five-coordinate site of ScF₃(100), top Sc atom (originally bonded to 5 F) carrying 2 tfac (the surface has 2 F fewer; tfac = trifluoroacetylacetonate), 1.62 nm² surface cell | r2SCAN+rVV10 (remark: a state may be metastable; includes a rearrangement of the surface) | q_Bader(Sc) 2.26 e | total Bader charge of the ligands -1.40 e | outward displacement of the Sc atom 0.12 angstrom | shortest bond length between the Sc atom and the surface 2.00 angstrom | number of remaining Sc–surface bonds 4